CN₃VW₃ (P3m1), (11-20) surface plane, 7.1-Å-thick slab by r2SCAN => average nearest-neighbor distance 2.068 Å, z_max − z_min of the slab's atomic positions 5.550 Å, closest atom–atom distance 1.949 Å
Se₅TeZn₆ (P31m), (10-10) surface plane, 12.1-Å-thick slab by LDA (remark: doubtful: it includes the strain energy of another functional's geometry) => surface energy σ 0.44 J/m²
GeMn₃Ta₂ (R-3m), molybdenum-for-tantalum substitution (Mo_Ta), 1 in every 8 substituted by r2SCAN => ΔE_sub 0.63 eV
As₂CuNiSr₂ (P-6m2), neutral interstitial carbon atom (Cᵢ), supercell of 24 atoms by HSE06 (remark: doubtful) => electronic DOS in a window of about ±0.4 eV centered on the Fermi energy 0.202 states/eV per atom
AlCoPdSc (F-43m), (110) surface plane, 4.3-Å-thick slab by r2SCAN (remark: doubtful) => workfunction 3.69 eV
VSe2, sheet by EV93 => electron affinity 4.76 eV
CoCu₃Mn₄Zn₈ (Fmmm) by PBEsol => density 8.225 g/cm3, average nearest-neighbor distance 2.570 Å, a 7.115 Å, length of lattice vector b 10.60 Å, lattice parameter c 10.63 Å, mean separation ⟨d⟩ between cobalt and its 12 closest neighbors 2.588 Å
full-Heusler MgPd₂Sb, (110) surface plane, 9.1-Å-thick slab by MGGAC (remark: doubtful) => electronic DOS in a window of about ±0.2 eV centered on the Fermi energy 0.309 states/eV per atom
IST (P-3m1), selenium-for-tellurium substitution (Se_Te), 1 in every 8 substituted by MS-B86bl (remark: doubtful: it includes the strain energy of another functional's geometry) => ΔE_sub -0.06 eV
Ni₃Pt (I4/mmm), (100) surface plane, 7.2-Å-thick slab by r2SCAN => workfunction 5.04 eV
CoIr (P-6m2), (11-20) surface plane, 4.0-Å-thick slab by LDA (remark: doubtful: it includes the strain energy of another functional's geometry) => surface energy σ 3.23 J/m²
cubic calcium metasilicate perovskite, palladium-for-calcium substitution (Pd_Ca), 12.5% Pd-doped by PBEsol (remark: doubtful: the cells may differ in a second way, such as a distortion that only some of them made, so their differences needn't come from the stated change) => calculated widest band gap in the vicinity of the Fermi level 3.454 eV, calculated electronic gap between occupied and empty levels 0.000 eV